Task: estimate the r2SCAN+rVV10 result for the reaction Ru(EtCp)2 → C14H17Ru* + H* (by C-H scission; Ru(EtCp)2 = bis(ethylcyclopentadienyl)ruthenium) at a full inhibitor layer of isopropanol (bound by iPrOH → C3H7O* + ½ H2; 3.8 per nm²), less one molecule per cell, on pristine Ru(0001) (1.57 nm² cell) (remark: the inhibitors move aside, over an unknown barrier).
Answer: C–H distance of the forming or breaking bond in the activated complex 1.41 Å, H–Ru distance of the forming or breaking bond in the activated complex 1.67 Å and C–Ru distance of the forming or breaking bond in the activated complex 2.11 Å

Task: estimate the r2SCAN+rVV10 result for the reaction GaMe3 → C3H8Ga* + H* (by C-H scission; GaMe3 = trimethylgallium) at a full inhibitor layer of butanethiol (bound by BuSH → C4H9S* + ½ H2; 5.9 per nm²) on bare Mo(110) (1.54 nm² cell) (remark: an unconfirmed saddle).
Answer: C–H distance of the forming or breaking bond in the activated complex 1.33 Å, H–Mo distance of the forming or breaking bond in the activated complex 1.88 Å and C–Mo distance of the forming or breaking bond in the activated complex 2.70 Å

Q: What does r2SCAN+rVV10 give for the reaction Ru(tmm)(CO)3 → C7H5O3Ru* + H* (by C-H scission; Ru(tmm)(CO)3 = tricarbonyl(trimethylenemethane)ruthenium) at a full inhibitor layer of (dimethylamino)trimethylsilane (bound by SiMe3(NMe2) → SiC5H14N* + ½ H2; 2.0 per nm²), less one molecule per cell, on pristine W(110) (1.48 nm² cell)?
A: The C–H distance of the forming or breaking bond in the activated complex is 1.53 Å, the H–W distance of the forming or breaking bond in the activated complex is 1.80 Å and the C–W distance of the forming or breaking bond in the activated complex is 2.22 Å.

Q: What does r2SCAN+rVV10 give for the reaction Hf(NMe2)4 → C8H23HfN4* + H* (by C-H scission; Hf(NMe2)4 = tetrakis(dimethylamido)hafnium) at a full inhibitor layer of methanesulfonic acid (bound by MeSO3H → CH3SO3* + ½ H2; 5.4 per nm²) on pristine Cu(111) (1.48 nm² cell) (remark: an inhibitor lifts off the surface, over an unknown barrier; an unconfirmed saddle; includes a rearrangement of the surface; the inhibitors move aside, over an unknown barrier; the reference layer relaxed to a lower form)?
A: The C–H distance of the forming or breaking bond in the activated complex is 1.50 Å, the H–Cu distance of the forming or breaking bond in the activated complex is 1.82 Å and the C–Cu distance of the forming or breaking bond in the activated complex is 3.38 Å.